At the SevenNet-l3i5 (machine-learned potential) level, Al1 C2 Cr4 Ge1 in P-6m2, No. 187 shows a Voigt–Reuss–Hill shear modulus of 46.89 GPa, a VRH Young's modulus of 127.2 GPa, an elastic stiffness coefficient c11 of 212.0 GPa, an elastic stiffness coefficient c12 of 111.7 GPa, an elastic stiffness coefficient c13 of 108.1 GPa and an elastic stiffness coefficient c33 of 254.4 GPa.
According to EAM (force field), Co2NiCu2 in I4mm has a Voigt–Reuss–Hill shear modulus of 67.24 GPa, a VRH Young's modulus of 175.9 GPa, an elastic stiffness coefficient c11 of 273.0 GPa, an elastic stiffness coefficient c12 of 64.16 GPa, an elastic stiffness coefficient c13 of 126.7 GPa and an elastic stiffness coefficient c33 of 197.0 GPa.
According to SOGGA, ordered Ga0.5Al0.5P0.75Sb0.25 in P3m1, No. 156 has a Voigt–Reuss–Hill shear modulus of 35.46 GPa, a VRH Young's modulus of 91.98 GPa, an elastic stiffness coefficient c11 of 123.1 GPa, an elastic stiffness coefficient c12 of 58.39 GPa and an elastic stiffness coefficient c13 of 40.40 GPa.
According to PET-OMAD-S (machine-learned potential), BeZn3SeTe3 in Cm has a Voigt–Reuss–Hill shear modulus of 26.54 GPa, a VRH Young's modulus of 68.38 GPa, a Hill-averaged Poisson ratio of 0.288, a polycrystalline longitudinal elastic wave velocity v_l of 4.019 km s⁻¹, a v_t (polycrystal) of 2.192 km s⁻¹ and an elastic Debye temperature θ_D of 248.7 K.